Computed values

disordered RuO2 layer on Ru(0001), with 3.8 OH per nm² (a model of ruthenium's native oxide) versus amorphous SiO2 with 4.1 OH per nm², initial uptake of HfCl4 after the inhibitor acetic acid (100 Pa; a full layer wherever it stays), precursor partial pressure 10 Pa by transition-state theory on r2SCAN+rVV10 (no better than guessing on published processes) (remark: this method missed its lab check on sticking probabilities; first steps on ideal surfaces, not a film's selectivity; one patch of a glass that a learned potential made; the limits are for a further step that takes 1 s or no time; the slab has a lower form; this approach missed its lab check on selectivity; uptake on SiO2 may be too low; uptake on oxidised Ru is rough) => lower limit of the base-10 logarithm of the rate of uptake on oxidised Ru relative to that on SiO2 at 150 °C 0.0, upper limit of the common logarithm of the ratio of the uptake rate on oxidized ruthenium to that on SiO2 at 150 °C 2.5